First-principles data

Formula, Symmetry, Case, Theory, Remark, Result
orthorhombic Mg2HgS3, "Fdd2, orthorhombic", "substitutional fluorine impurity at the sulfur site (F_{S}), site 16b at 0.01 0.08 0.88, in the growth that favours it most", r²SCAN with HSE06 band edges, -, "defect formation energy ΔH_D,q (q = +1, E_F = E_V) -0.62 eV; defect formation energy ΔH_D,q (q = -1, E_F = E_V) 3.30 eV; defect formation energy ΔH_D,q (q = -2, E_F = E_V) 6.64 eV; defect formation energy ΔH_D,q (q = -3, E_F = E_V) 9.59 eV"
HgZnSe2, I-42d, "Al on Zn's site, in the growth that favours it most", r²SCAN+rVV10 with HSE06 band edges, further charges may be stable, "defect formation energy ΔH_D,q (q = +1, E_F = E_V) -0.85 eV; defect formation energy ΔH_D,q (q = 0, E_F = E_V) 0.15 eV"
tetragonal AgMgInF6, "P4_2nm, tetragonal", "substitutional aluminum impurity at the magnesium site (Al_{Mg}), in the growth that favours it most", r²SCAN with HSE06 band edges, further charges may be stable, "defect formation energy ΔH_D,q (q = +1, E_F = E_V) -0.33 eV; defect formation energy ΔH_D,q (q = -1, E_F = E_V) 5.99 eV"
tetradymite (Bi2Te2S), -, "antisite tellurium on the sulfur sublattice (Te_{S}), in the growth that favours it most", r²SCAN+rVV10 with HSE06 band edges, -, "defect formation energy ΔH_D,q (q = 0, E_F = E_V) 0.30 eV"
Pt2SnS6, C2/m, "F on S's site, site 4i at 0.33 0 0.9, in the growth that favours it most", r²SCAN+rVV10 with HSE06 band edges, -, "defect formation energy ΔH_D,q (q = +1, E_F = E_V) 0.13 eV; defect formation energy ΔH_D,q (q = 0, E_F = E_V) 1.09 eV; defect formation energy ΔH_D,q (q = -1, E_F = E_V) 2.84 eV"
orthorhombic Au2O3, "Fdd2, orthorhombic", "substitutional iron impurity at the gold site (Fe_{Au}), in equilibrium with the phases into which the crystal would decompose", r²SCAN with HSE06 band edges, -, "defect formation energy ΔH_D,q (q = +1, E_F = E_V) 0.16 eV; defect formation energy ΔH_D,q (q = 0, E_F = E_V) 1.19 eV; defect formation energy ΔH_D,q (q = -1, E_F = E_V) 4.12 eV"
Si2SeS3, Cm, "S on Se's site, in the growth that favours it most", r²SCAN+rVV10 with HSE06 band edges, -, "defect formation energy ΔH_D,q (q = 0, E_F = E_V) -0.03 eV"
monoclinic Cu2CdGeTeS3, "Cm, monoclinic", "substitutional fluorine impurity at the tellurium site (F_{Te}), in the growth that favours it most", r²SCAN with HSE06 band edges, -, "defect formation energy ΔH_D,q (q = +1, E_F = E_V) 0.44 eV; defect formation energy ΔH_D,q (q = -1, E_F = E_V) 2.06 eV"